First-principles data

Calculations on cubic NiRhScY in F-43m, #216 with DFT-r2SCAN yield a theoretical density of 6.849 g/cm³, an average nearest-neighbour interatomic distance of 2.855 Å, an a-axis length of 6.593 Å and an average distance from the Rh site to its 8 nearest neighbors of 2.855 Å.
Calculations on monoclinic PbSSeSn in Cm, #8 with DFT-r2SCAN yield a theoretical density of 6.588 g/cm³, an average nearest-neighbour interatomic distance of 2.805 Å, an a-axis length of 14.42 Å, a b lattice parameter of 4.230 Å, a lattice parameter c of 7.302 Å and a conventional unit cell angle β of 98.47 °.
With DFT-r2SCAN, we obtain for rhombohedral Be3Hg2S3Te2 in R3m, #160 a theoretical density of 5.895 g/cm³, an average nearest-neighbour interatomic distance of 2.274 Å, an a-axis length of 3.911 Å, a lattice parameter c of 49.72 Å and an average distance from the Be site to its 4 nearest neighbors of 2.317 Å.
Calculations on trigonal ordered Ta1.5Nb0.5N in P3m1, #156 with DFT-PBEsol yield a theoretical density of 13.85 g/cm³, an average nearest-neighbour interatomic distance of 2.154 Å, an a-axis length of 3.093 Å, a lattice parameter c of 9.607 Å and an average distance from the Nb site to its 3 nearest neighbors of 2.161 Å.
With DFT-r2SCAN, we obtain for trigonal AsBeCaH in P3m1, #156 a theoretical density of 3.550 g/cm³, an average nearest-neighbour interatomic distance of 1.877 Å, an a-axis length of 3.876 Å, a lattice parameter c of 4.495 Å and an average distance from the Ca site to its 3 nearest neighbors of 2.283 Å.
Calculations on rhombohedral Mg2O6SrTe in R-3, #148 with DFT-r2SCAN yield a theoretical density of 4.708 g/cm³, an average nearest-neighbour interatomic distance of 2.002 Å, an a-axis length of 5.563 Å, a lattice parameter c of 14.20 Å and an average distance from the Mg site to its 6 nearest neighbors of 2.164 Å.
With DFT-r2SCAN, we obtain for hexagonal Al2Cu2YZr in P-6m2, #187 a theoretical density of 5.433 g/cm³, an average nearest-neighbour interatomic distance of 2.657 Å, an a-axis length of 4.302 Å, a lattice parameter c of 6.888 Å and an average distance from the Al site to its 3 nearest neighbors of 2.487 Å.
Calculations on Be2Mg2Se3S in Cm with DFT-r2SCAN yield a theoretical density of 3.390 g/cm³, an average nearest-neighbour interatomic distance of 2.286 Å, an a-axis length of 12.84 Å, a b lattice parameter of 3.811 Å, a lattice parameter c of 6.815 Å and a conventional unit cell angle β of 99.50 °.
Calculations on Li3Cu in Fm-3m with DFT-r2SCAN yield a theoretical density of 2.319 g/cm³, an average nearest-neighbour interatomic distance of 2.697 Å, an a-axis length of 6.228 Å and an average distance from the Cu site to its 8 nearest neighbors of 2.697 Å.
Calculations on Na2AuPO4 in I-42m with DFT-r2SCAN yield a theoretical density of 5.114 g/cm³, an average nearest-neighbour interatomic distance of 1.832 Å, an a-axis length of 4.864 Å, a lattice parameter c of 9.277 Å and an average distance from the Au site to its 4 nearest neighbors of 2.382 Å.
Calculations on cubic Au3Se4V in P-43m, #215 (biaxially strained by -0.75% in the (110) plane) with DFT-HSE06 yield a theoretical density of 7.219 g/cm³, an average nearest-neighbour interatomic distance of 2.449 Å, a shortest Se nearest-neighbour distance of 2.389 Å, a maximum first-shell bond length around selenium of 2.552 Å and a strain perpendicular to the (110) plane of 0.657 %.
Calculations on cubic CrNi5 in F-43m, #216 with DFT-r2SCAN (remark: not the ground state) yield a theoretical density of 8.248 g/cm³, an average nearest-neighbour interatomic distance of 2.434 Å, an a-axis length of 6.528 Å and an average distance from the Cr site to its 16 nearest neighbors of 2.737 Å.